Simulation summary

Within r²SCAN, LiNi6Si6 (P6/mmm) is found to have a mean Bader charge on lithium atoms of 0.87 e, a mean Bader charge on nickel atoms of -0.42 e and a mean Bader charge on silicon atoms of 0.28 e.
CaAl2Si2 (P63/mmc) was studied in r²SCAN, where its mean Bader charge on calcium atoms equals 1.40 e, its mean Bader charge on aluminum atoms equals 1.85 e and its mean Bader charge on silicon atoms equals -2.55 e.
Cs3B6H12Se4Br (P6_3mc) was studied in r²SCAN, where its mean Bader charge on cesium atoms equals 0.86 e, its mean Bader charge on boron atoms equals 1.60 e, its mean Bader charge on hydrogen atoms equals -0.65 e, its mean Bader charge on selenium atoms equals -0.89 e and its mean Bader charge on bromine atoms equals -0.83 e.
Within r²SCAN, LiCoC4O4 (P-43m) is found to have a mean Bader charge on lithium atoms of 0.92 e, a mean Bader charge on cobalt atoms of 0.62 e, a mean Bader charge on carbon atoms of 0.90 e and a mean Bader charge on oxygen atoms of -1.29 e.
Within r²SCAN, Ba3MgSi2 (Ibam) is found to have a mean Bader charge on barium atoms of 1.10 e, a mean Bader charge on magnesium atoms of 1.43 e and a mean Bader charge on silicon atoms of -2.36 e.
Rb2AgGaF6 (Fm-3m) was studied in r²SCAN, where its mean Bader charge on rubidium atoms equals 0.91 e, its mean Bader charge on silver atoms equals 0.80 e, its mean Bader charge on gallium atoms equals 2.18 e and its mean Bader charge on fluorine atoms equals -0.80 e.
Within r2SCAN+rVV10, C18H8F6N2 (P2_1/c) is found to have a mean Bader charge on carbon atoms of 0.32 e, a mean Bader charge on hydrogen atoms of 0.10 e, a mean Bader charge on nitrogen atoms of -1.23 e and a mean Bader charge on fluorine atoms of -0.68 e.
Within r2SCAN+rVV10, C3H6N4O5 (P21/c) is found to have a mean Bader charge on carbon atoms of 0.77 e, a mean Bader charge on hydrogen atoms of 0.13 e, a mean Bader charge on oxygen atoms of -0.61 e and a mean Bader charge on nitrogen atoms of -0.01 e.
PdAu6In (Amm2) was studied in r²SCAN, where its mean Bader charge on palladium atoms equals -0.06 e, its mean Bader charge on gold atoms equals -0.14 e and its mean Bader charge on indium atoms equals 0.92 e.
Within r2SCAN+U, Ba3Fe2HfO9 (P-3m1) is found to have a mean Bader charge on barium atoms of 1.58 e, a mean Bader charge on iron atoms of 1.95 e, a mean Bader charge on hafnium atoms of 2.63 e and a mean Bader charge on oxygen atoms of -1.25 e.
Within r2SCAN+rVV10, CuC5NH3I4 (P-1) is found to have a mean Bader charge on copper atoms of 0.46 e, a mean Bader charge on carbon atoms of 0.14 e, a mean Bader charge on nitrogen atoms of -1.31 e, a mean Bader charge on hydrogen atoms of 0.10 e and a mean Bader charge on iodine atoms of -0.04 e.
BaSr3Ni (Pm-3m) was studied in r²SCAN, where its mean Bader charge on barium atoms equals 0.36 e, its mean Bader charge on strontium atoms equals 0.86 e and its mean Bader charge on nickel atoms equals -2.83 e.